Calculated properties

niobium disilicide in P6_222, No. 180, freestanding 0.37-nm-thick (10-10)-oriented thin film, 5 atomic planes, both surfaces truncated at the Si plane 0.66 Å above the next Si plane
functional: r2SCAN meta-GGA
remark: this method missed its lab check on elements' work functions
work function: 4.56 eV

α-cristobalite SiO2 (101) with silanol number αOH = 4.9 nm⁻² (single silanols), surface O atom (bonded to Si, and to Hf of the adsorbate; 0.1 Å above the adsorbate-free surface's top heavy atom) beside the adsorbed product of the step O-Hf(MeCp)2(OMe)* + H2O + H2O → O-Hf(MeCp)2(OH)* + MeOH + H2O (earlier: Hf(MeCp)2Me(OMe) binds at O-H and loses Me as CH4), coverage = 0.61/nm2
functional: r2SCAN ΔSCF on r2SCAN+rVV10 geometries
remark: its lab check passed, but had no case like this; the product may have lower forms
core-level O 1s binding energy (from the vacuum level of the adsorbate-free surface, calibrated to one measured line): 536.46 eV
core-level O 1s binding-energy shift (relative to the substrate's own line): -1.51 eV
initial-state part of the O 1s shift (relative to the substrate's own line): -0.76 eV
final-state (screening) part of the O 1s shift (relative to the substrate's own line): -0.75 eV

one excess H2O in molecular or dissociated (2 OH) form in a-InGaZnO (In/Ga/Zn = 3/2/1), at a site beside a void where it rests at charge 0 as two hydroxyls, with O bonded to Ga at 1.85 Å, In at 2.07 Å, and O bonded to Ga at 1.98 Å, In at 2.22 Å, In at 2.53 Å, Fermi level at the conduction band minimum, against water vapour
functional: HSE06 hybrid DFT
remark: a learned potential made the glass; not checked against measurements, and a related check on crystals missed; without dispersion; one site in one model
formation energy (charge 0): -0.48 eV

one Ar atom on free-standing monolayer 1H-WS2 with two S vacancies, one in each face and as close as they can be
functional: transition-state theory on RPBE-D3(0) on r2SCAN+rVV10 geometries
remark: not checked against measurements; bonds of the sheet break open; new bonds form within the sheet; an electronic state is unsure; rough, by a factor of ten or more; no tunnelling
log10 of the rate of crossing the barrier through the sheet in s⁻¹ (per opening, from the gas at 1 bar, 25 °C): -134.8
log10 of the rate of crossing the barrier through the sheet in s⁻¹ (per opening, from the gas at 1 bar, 400 °C): -56.4

gas-phase abstraction from ZnCl2 by atomic hydrogen to form ZnCl and HCl
functional: PW6B95-D3(BJ)//ωB97X-D3(BJ)
reaction enthalpy at 298 K: -7.7 kJ/mol

amorphous gallium-zinc oxide (1:1 Ga:Zn), O atom (bonded to 1 Ga and 3 Zn at 1.83 to 2.40 Å), defect-free quenched configuration #1
functional: HSE06 on r2SCAN geometries
remark: such values missed their lab check; a learned potential made the glass
quadrupole coupling C_Q of ¹⁷O: 3.88 MHz

the Σ9 (114)[1-10] symmetric tilt grain boundary in CsCl-type RuAl
functional: r2SCAN + Landauer transport
remark: this method missed its lab check on pure metals' clean boundaries
specific resistance: 0.806 fΩ m²
mean electron reflection probability: 51.4 %
Landauer conductance per area: 0.6377 ×10¹⁵ S/m²

Σ75 (7-51)[11-2] symmetric tilt grain boundary in fcc Cu
functional: PBEsol + Landauer transport
remark: the same calculation in r2SCAN missed its lab check
specific resistance: 0.0888 fΩ m²
mean electron reflection probability: 9.37 %
Landauer conductance per area: 1.055 ×10¹⁵ S/m²

InGaZnO4 in P2/m, Li on Zn's site next to N on O's site, Ga and Zn ordered in rows, charge -1, spin 1/2, on the O site with 2 Ga and 2 Zn at a mean 2.03 Å, about Cs symmetry, nucleus: In with 6 O at 2.15 to 2.22 Å, 3.14 Å from the atom with the most spin
functional: PBEsol on HSE06 geometries
remark: the isotropic part lacks core polarization
isotropic ¹¹⁵In hyperfine coupling a: -28.5 MHz
axial ¹¹⁵In hyperfine coupling b (A∥ = a + 2b): -0.24 MHz

polar Pca2₁ phase of Hf0.5Zr0.5O2 with 12.5 cat.% Bi and compensating vacancies on 3.12% of O sites, cell and ions relaxed to zero stress, single Hf14Zr14Bi4O62 SQS cell, single-domain state, 1 along the long axis, 3 along P measured from the fluorite phase
functional: r2SCAN+rVV10
remark: not checked against measurements
piezoelectric constant e33: -1.68 C/m²
piezoelectric constant e31: -1.80 C/m²
piezoelectric constant e32: -1.82 C/m²
piezoelectric constant e15: -0.45 C/m²
piezoelectric constant e24: 0.65 C/m²

the reaction cyclo[CH2CH2CHCHCH]* → CpH* + H* on Ir(111)
functional: r2SCAN+rVV10//rev-vdW-DF2
remark: the same calculation in rev-vdW-DF2 missed its lab check
activation barrier from the adsorbed reactant: 0.22 eV

gaseous Cu(OH)⁻, doublet, anion of: hydroxocopper
functional: ωB97X-D3(BJ)
Hirshfeld charge on the Cu atom: -0.46 e
Hirshfeld charge on the hydroxo ligand: -0.54 e
Hirshfeld spin population on the Cu atom: 0.93
Hirshfeld spin population on the hydroxo ligand: 0.07

protolytic ligand substitution of TiBr4(g) with (CH3)3CNH2(g) that produces Ti((CH3)3CNH)Br3(g) and releases HBr(g)
functional: r2SCAN-D4//ωB97X-D3(BJ)
remark: the same calculation in ωB97M-V missed its lab check on transition metals' reaction enthalpies
reaction enthalpy at 298 K: 41.8 kJ/mol

H-doped Ru(0001)/bcc Ta(110) coincidence interface, solute coverage 1 atom per 0.76 nm², 6:5 coincidence cell, 19.5° rotation, Ta strained 0.2% and -1.8%
functional: r2SCAN meta-GGA
remark: not checked against measurements; an idealized interface, with no sites tried inside the Ta; the conductor would break within itself first
free-surface segregation energy from an interstitial site in bulk Ru (negative if bound) (solute on the Ta fracture surface): -1.38 eV

wurtzite AlN co-doped with Mg (8.33% of cation sites) and Ti (8.33% of cation sites), (0001) film, -1% biaxial strain, one Al40Mg4Ti4N48 SQS
functional: r2SCAN+rVV10
effective coordination number of Al: 4.0
mean bond length of Al: 1.882 Å
effective coordination number of Mg: 4.0
mean bond length of Mg: 2.031 Å
effective coordination number of Ti: 3.9
mean bond length of Ti: 1.915 Å

cubic Y2O3 in Ia-3, N on O's site, charge +2, spin 1/2, about C1 symmetry, nucleus: Y with 5 O at 2.20 to 2.27 Å and 1 N at 2.30 Å, 2.3 Å from the atom with the most spin
functional: r2SCAN on HSE06 geometries
remark: the isotropic part lacks core polarization
isotropic ⁸⁹Y hyperfine coupling a: 5.51 MHz
axial ⁸⁹Y hyperfine coupling b (A∥ = a + 2b): 0.29 MHz

butanal adsorbed on Si(100)-(2×1), with one Cl on each dimer atom, coverage 0.85 per nm², intact
functional: r2SCAN+rVV10
remark: not checked against measurements; at best metastable, as a reacted form is lower in r2SCAN+rVV10
adsorption energy (negative if bound): -0.31 eV

gas-phase dissociation NEtMe⁻ → CH3NCHCH3 + H⁻, parent molecule: ethylmethylaminyl radical
functional: ωB97M-V//ωB97X-D3(BJ)
remark: not checked against measurements
dissociation energy at 0 K: 1.07 eV

reaction 5 Al(C2H5)3(g) + TaBr5(g) → Ta(s) + 5 Al(C2H5)2Br(g) + 5/2 C2H4(g) + 5/2 C2H6(g)
functional: r2SCAN+rVV10//rev-vdW-DF2
remark: this method missed its lab check, putting depositions too far uphill
electronic reaction energy: -1.71 eV
reaction free energy with each gas at 1 bar (200 °C): -4.34 eV
reaction free energy with each gas at 1 bar (300 °C): -4.87 eV
reaction free energy with each gas at 1 bar (400 °C): -5.38 eV

coherently strained Ir film on a MoS2 monolayer
functional: r2SCAN+rVV10
remark: this method missed its lab check on wetting
energy per atom to add monolayer 1 from the unstrained bulk metal (negative if it wets): 2.99 eV
energy per atom to add monolayer 2 from the unstrained bulk metal: 0.79 eV
energy per atom to add monolayer 3 from the unstrained bulk metal: 0.70 eV
change in surface energy from the first monolayer, against the bulk metal: 5.49 J/m²
binding energy per atom of the first monolayer against free atoms (positive if bound): 4.59 eV

tungsten(VI) oxide in P2_1/c, No. 14, ruthenium substitutional on tungsten
functional: DD-RSH-CAM
distance from the Ru atom to its nearest neighbour, O (charge -1): 1.74 Å
displacement of the Ru atom from the lattice site (charge -1): 0.13 Å
distance from the Ru atom to its nearest neighbour, O (charge -2): 1.76 Å
displacement of the Ru atom from the lattice site (charge -2): 0.13 Å
distance from the Ru atom to its nearest neighbour, O (charge -3): 1.91 Å
displacement of the Ru atom from the lattice site (charge -3): 0.15 Å

polar orthorhombic (Pca21) Hf0.5Zr0.5O2 with Er on 6.25% of the cation sites and compensating vacancies on 1.56% of the O sites, stress-free, one quasi-random Hf15Zr15Er2O63 cell, lowest unconstrained path found for polarization reversal in 32 formula units
functional: r2SCAN meta-GGA
remark: not checked against measurements
switching barrier: 41.2 meV per formula unit

hydroxylated (0001) surface of α-Al2O3 with a bridging OH density of 15.3 nm⁻², Ti atom (bonded to 4 O, and to O of the surface) of intact adsorbed Ti(OiPr)4, coverage = 0.73/nm2
functional: r2SCAN on r2SCAN+rVV10 geometries
remark: less sure, as electrons probably drifted into a level that the hole pulls down
Bader charge of Ti (with the core hole, counting its charge): 2.03 e
adsorbate's gain of Bader electrons with the core hole (which overstates the charge transfer): 0.21

baddeleyite-type hafnia, phosphorus substitutional on hafnium, charge -1, P relaxed off the site, no free-carrier scattering, 1e20 defects/cm³, axes a < b < c
functional: HSE06 (partly with r2SCAN force constants) + T-matrix and Boltzmann transport
remark: the same calculation in r2SCAN missed its lab check on dopants that give free carriers; the defect's scattering is probably a little low; the host's anharmonic force constants fit less well than usual
lattice thermal conductivity at 300 K (along a): 11.2 W/(m K)
lattice thermal conductivity at 300 K (along b): 11.9 W/(m K)
lattice thermal conductivity at 300 K (perpendicular to a and b): 9.65 W/(m K)

3C-silicon carbide, sulfur substitutional on carbon, q = +2, n_def = 1 × 10²⁰ cm⁻³, no scattering by free carriers
functional: r2SCAN + T-matrix and Boltzmann transport
remark: this method missed its lab check on dopants that give free carriers; the defect's scattering is probably a little low; may not be converged in the phonon mesh
lattice thermal conductivity at 300 K (free paths limited by boundaries to 20 nm): 31.0 W/(m K)
lattice thermal conductivity at 300 K (free paths limited by boundaries to 100 nm): 73.4 W/(m K)
lattice thermal conductivity at 300 K (free paths limited by boundaries to 1000 nm): 151 W/(m K)

wurtzite-phase Al0.75Sc0.25N (0001) layer between two grounded Ta-terminated TaN (111) contacts, TaN in the rock-salt structure constrained to the film's in-plane cell, ordered alloy 8 cationic layers thick with minority cations along zigzag chains, one domain, sharp interfaces, polarization directed away from the electrode next to the first layer
functional: r2SCAN+rVV10
remark: not checked against measurements; an electrode reconstructed
out-of-plane polar cation-anion offset in cation plane 7: 0.55 Å
out-of-plane polar cation-anion offset in cation plane 8: 0.58 Å

amorphous phase of MgSiO3, reaction Si-O + HF → Si-F + H-O of one molecule with one Si-O bond, at one 1.7 Å bond picked as typical, with the attacked Si bonded to 4 O, and the leaving O to 2 Si and 1 Mg at angles of 110° and 111° to the bond, in the product
functional: r2SCAN+rVV10
remark: a learned potential made the glass; other bonds change too; the search may have missed a lower form
Bader charge of the attacked Si: 3.21 e
Bader charge of the leaving O: -1.49 e
Bader charge of the molecule's F: -0.91 e
Bader charge of the transferred H: 0.65 e

In-Ga-Zn oxide (amorphous, 4:1:1 metal atomic ratio), O atom (neighbours Ga at 1.88 Å (which has 5 O), Ga at 1.94 Å (5 O), Zn at 2.13 Å (6 O), In at 2.49 Å (6 O)), defect-free quenched configuration #2
functional: LAK ΔSCF on r2SCAN geometries
remark: not checked against measurements; a learned potential made the glass
core-level O 1s binding-energy shift (relative to its element's mean in the defect-free film): -0.10 eV

AlCpI2 adsorbed on Al-terminated Al3Ta(110)
functional: detailed balance with unit sticking on optB88-vdW//rev-vdW-DF2
remark: the same calculation in rev-vdW-DF2 missed its lab check on binding energies
log10 of the desorption rate constant in s⁻¹ (200 °C): -8.9
log10 of the desorption rate constant in s⁻¹ (300 °C): -4.2
log10 of the desorption rate constant in s⁻¹ (400 °C): -1.0

TiCl4 adsorbed on AlN(10-10), with one F on each top Al and one H on each top N, coverage 1.08 per nm², intact
functional: r2SCAN+rVV10
net Bader charge on the adsorbate: 0.04 e
vacuum level shift on adsorption: 0.50 eV

gaseous Hf(NH2), name: amidohafnium
functional: binary-encounter-Bethe (BEB) theory on Hartree-Fock orbitals with an ωB97M-V threshold
remark: not checked against measurements; its ionization threshold is unsure; Hartree-Fock's electronic state may differ from DFT's
total electron-impact ionization cross section at 8 eV: 0.895 Å²
total electron-impact ionization cross section at 10 eV: 2.26 Å²
total electron-impact ionization cross section at 12 eV: 3.44 Å²
total electron-impact ionization cross section at 15 eV: 4.88 Å²
total electron-impact ionization cross section at 20 eV: 6.64 Å²
total electron-impact ionization cross section at 30 eV: 8.37 Å²

splitting of chemisorbed SiClI3 into adsorbed SiI3 and a chlorine adatom on Si-terminated MoSi2(112) with the tetragonal structure
functional: rev-vdW-DF2
remark: not checked against measurements; an adsorbate has partly split
reaction energy (each species adsorbed separately): -0.35 eV